Computed values

[r2SCAN + SOC + Boltzmann transport with a constant mean free path] Ga7Cs (R-3m), r2SCAN-relaxed structure (remark: the same calculation in r2SCAN missed its lab check; so anisotropic that a polycrystal's value can lie far from the mean): apparent carrier conc. n_Hall at 295 K (from magnitude of avg. RH) = 0.112 ×10²² cm⁻³, μH(295 K) per nm of mean free path = 11.3 cm² V⁻¹ s⁻¹
[transition-state theory on RPBE//r2SCAN+rVV10] otherwise hydrogen-terminated silicon (001)-2×1 surface in which the first atom shares its dimer with one carbon atom, reaction Cl* + H* → HCl(g) (recombinative desorption) at neighbouring atoms of two dimers in one row (Si-Cl and Si-H), cell cross-section 2.36 nm² parallel to the surface (remark: r2SCAN+rVV10 missed its lab check on barriers; a state with two lone dangling bonds may have a lower, spin-polarized form; the saddle may be that of another motion): log10 k (k in s⁻¹) at 400 °C = -6.5, log10 k (k in s⁻¹) at 600 °C = -1.6, log10 k (k in s⁻¹) at 800 °C = 1.6, log10 k (k in s⁻¹) at 1000 °C = 3.7
[HSE] zinc-blende SiGe (F-43m), vacancy of Ge, an ordered alloy, charge -1, spin 1/2, about Cs symmetry, nucleus: Si with 3 Ge at 2.42 to 2.46 Å, with the most spin (remark: a lower, rearranged state exists; the state is in doubt; the ground state is unsure): atomic spin population (Voronoi partitioning) = 0.270 electrons, atomic s spin population ρs (PAW sphere) = 0.043 electrons, p-orbital spin population in the atom's PAW sphere = 0.083 electrons
[HSE06 on r2SCAN geometries] low-density amorphous InGaZnO4 (5.24 g/cm³), O atom (neighbours Ga at 1.85 Å (which has 4 O), Zn at 1.93 Å (4 O), In at 2.17 Å (6 O); 3.27 Å from the defect) at an O vacancy (charge 0; the missing O was bonded to 1 Ga and 2 Zn; nearest metals Ga at 1.6 Å, Zn at 1.7 Å, Zn at 2.1 Å, Zn at 2.9 Å and Ga at 3.0 Å) (remark: such values missed their lab check; a learned potential made the glass; includes a lasting rearrangement of the glass): C_Q(¹⁷O) = 4.48 MHz, quadrupolar asymmetry = 0.38
[scalar-relativistic CCSD(T)] two-atom system of uncharged Be and Ag in free space, lowest-lying state found, central collision (b = 0), energy in the centre-of-mass frame (remark: not checked against measurements): distance of closest approach at 1 eV = 1.630 Å, distance of closest approach at 3 eV = 1.487 Å, distance of closest approach at 10 eV = 1.256 Å, distance of closest approach at 30 eV = 1.021 Å, distance of closest approach at 100 eV = 0.778 Å, distance of closest approach at 300 eV = 0.557 Å
[PBE0-D3(BJ)] gas-phase reaction NbCl5(OH2) → NbCl5 + H2O (remark: not checked against measurements): ΔH_diss(298 K) of the bond = 59.0 kJ/mol, reaction entropy at a temperature of 298 K and a pressure of 1 bar = 127 J/(mol K)
[HSE06-D3//r2SCAN+rVV10] tBuNH2 adsorbed on hydroxylated monoclinic HfO2(-111), with 2.3 terminal OH and 2.3 bridging OH per nm², undissociated, 0.76 molecules/nm² (remark: not checked against measurements): energy of adsorption, negative when adsorption is favorable = -1.64 eV
[r2SCAN+rVV10] rutile TiO2, (001) film strained 25% of the way to the lattice of RhO2, space group P42/mnm (remark: not checked against measurements): energy cost of straining the stress-free cell = 2.8 meV per formula unit, average in-plane stress (tensile positive) = -2.5 GPa, externally imposed biaxial lattice strain (tension taken as positive) = -0.61 %
[ωB97M-V without VV10//ωB97X-D3(BJ)] gaseous VCl2, name: vanadium dichloride (remark: not checked against measurements): mean electronic polarisability at zero frequency = 8.92 Å³
[ωB97M-V//ωB97X-D3(BJ)] gaseous Mo(C2H4)(CO)2⁻, anion of: dicarbonyl(ethylene)molybdenum: 2S+1 (ground state) = 2
[PBE0-D3(BJ) on r2SCAN+rVV10 geometries] P-doped silica glass (PSG, atomic P/Si = 1/8, Si32P4O74 supercell), one N2 molecule, energetically preferred site in one glass model, centered 3.25 Å from the nearest atom of the unperturbed network, closest approach N–O at 3.13 Å (remark: not checked against measurements; the glass is a bond-switching model): energy of solution from the gas phase (negative if energetically favourable) = -0.30 eV
[LC-ωPBE-D3(BJ)/SMD//B3LYP-D4] HF-induced splitting of Si(OH)F2-OSiH3 (SiO2 model cluster) at its Si–O bond under aqueous conditions, 3 additional explicit water molecules, 1 M etchant, associative mechanism (remark: this method missed its lab check; the change with temperature is unreliable): per-bond log10 TST rate (rate in s⁻¹) for 1 M etchant at T = 80 °C = 5.7